DFT results

Crystal	Space group	System	Method	Remark	Result
monoclinic HfO2	P21/c	S on O's site next to Y on Hf's site, charge 0, spin 1/2, on the O site with 3 Hf at a mean 2.08 Å, about C1 symmetry, nucleus: Y with 6 O at 2.16 to 2.32 Å and 1 S at 2.90 Å, part of the defect, 2.9 Å from the atom with the most spin	HSE06	this charge is never the stable one; the isotropic part lacks core polarization	isotropic hyperfine constant a of yttrium-89 -4.62 MHz; ⁸⁹Y uniaxial hyperfine constant (A∥ − a_iso)/2 -1.64 MHz
Al3N4Y	Cm	gadolinium at the yttrium position, ordered phase of the alloy	DD-RSH-CAM	this charge state isn't settled	nearest-neighbor Gd-N distance (charge state +2) 2.16 Å; displacement of Gd from the lattice site in charge state +2 0.34 Å; nearest-neighbor Gd-N distance (charge state +1) 2.13 Å; displacement of Gd from the lattice site in charge state +1 0.14 Å; nearest-neighbor Gd-N distance (charge state 0) 2.15 Å; displacement of Gd from the lattice site in charge state 0 0.01 Å
hydroxylated α-Al2O3 substrate, (0001) face, bridging OH site density 15.3 nm⁻²	-	reaction O-AlMe(OiPr)* + O3 → O-AlMe(OCMe2-OOOH)* (oxidant's insertion; following O-H* + AlMe2(OiPr) → O-AlMe(OiPr)* + CH4; the grafted Al is bonded to one O and one OH of the surface), lateral cell area of 1.37 nm²	transition-state theory on r2SCAN+rVV10	not checked against measurements; a barrierless path may exist; a higher saddle may lie on the way; a lower path may exist; a spin crossing wasn't calculated; an electron probably moves on adsorption; its electronic state is in doubt; one determinant describes ozone poorly; the surface has already gained unpaired spins	log10 k (s⁻¹) for barrier crossing from the adsorbed state, 100 °C 1.7; log10 k (s⁻¹) for barrier crossing from the adsorbed state, 200 °C 4.1; log10 k (s⁻¹) for barrier crossing from the adsorbed state, 300 °C 5.6; log10 k (s⁻¹) for barrier crossing from the adsorbed state, 400 °C 6.7
Ti-substituted Pca2₁ HfO2, 6.25% of cation sites	-	0% biaxially strained (001) film, disorder represented by a single Hf30Ti2O64 SQS, concerted polarization flip, polar and spacer layers exchanging roles	HSE06 on r2SCAN+rVV10 geometries	not checked against measurements; may be too low, as this method's own top may lie elsewhere	energy barrier for polarization reversal 32.5 meV per formula unit
amorphous oxide of Ga and Zn in the atomic ratio 1:5	-	O atom (bonded to 1 Ga and 3 Zn; 3.39 Å from the defect) at interstitial H (charge -1; as a hydroxyl; nearest metals Ga at 2.3 Å, Zn at 2.6 Å, Zn at 2.7 Å, Ga at 2.7 Å and Ga at 3.4 Å)	LAK on r2SCAN geometries	such values missed their lab check; a learned potential made the glass; metals trap two of the electrons, and in HSE06 such forms are almost never as stable as charge +1	electric quadrupole coupling constant C_Q of the O-17 nucleus 1.74 MHz
cubic yttrium oxide	-	aluminum at the yttrium position neighboring calcium at the yttrium position, charge 0, spin 1/2, on the Y site with 6 O at a mean 2.28 Å and the Y site with 6 O at a mean 2.28 Å, about C1 symmetry, nucleus: O with 4 Y at 2.23 to 2.35 Å, 2.81 Å from the atom with the most spin	HSE06	a lower, rearranged state exists	l = 1 component of the spin population in the atom's PAW sphere 0.041 electrons
amorphous oxide of In and Ga in the atomic ratio 1:5	-	O atom (bonded to 1 In and 2 Ga; 2.39 Å from the defect) at interstitial H (charge -1; as a hydroxyl; nearest metals Ga at 2.6 Å, Ga at 2.6 Å, Ga at 2.7 Å, Ga at 2.8 Å and Ga at 3.0 Å)	r2SCAN	such values missed their lab check; a learned potential made the glass; metals trap two of the electrons, and in HSE06 such forms are almost never as stable as charge +1; includes a lasting rearrangement of the glass	electric quadrupole coupling constant C_Q of the O-17 nucleus 5.86 MHz; quadrupolar asymmetry 0.66
amorphous multicomponent oxide with In, Ga and Zn cations in a mole ratio of 1:2:1	-	O atom (bonded to 2 In, 1 Ga and 1 Zn at 1.92 to 2.54 Å), no defects, quench #7	HSE06 on r2SCAN geometries	such values missed their lab check; a learned potential made the glass	electric quadrupole coupling constant C_Q of the O-17 nucleus -2.77 MHz
reaction Hf(N(CH3)2)3(Cp)* → Hf(cyclo[CCHCHCHCH])(N(CH3)2)3* + H* on Si-terminated HfSi(210) (axes b < c < a)	-	-	rev-vdW-DF2	this method puts whole depositions too far uphill; an adsorbate's ring lies on the surface, and has nearly left its metal	energy change of the surface reaction, each species adsorbed on its own -1.24 eV
CH2NH2(ads) → CHNH2(ads) + H(ads) on NiSi(010) (Ni/Si termination, b < a < c)	-	-	optB88-vdW//rev-vdW-DF2	not checked against measurements	energy change of the surface reaction, each species adsorbed on its own 0.28 eV
ruthenium monosilicide	Pm-3m	gallium diffusion via vacancies, Si-site substitutional–vacancy pair, vacancy also on the Si site	RPBE on r2SCAN geometries	not checked against measurements; activation energies built on it missed their lab check	3D migration barrier 1.64 eV; E_saddle,max (solute hops) − E_min (solute–vacancy pair) 1.64 eV
layered hexagonal (held flat) AlN with Y on 16.7% of the cation sites, with the dopants filling whole columns along c	-	stress-free, Al40Y8N48 cell	LDA	not checked against measurements	energy relative to the wurtzite phase 257.7 meV per formula unit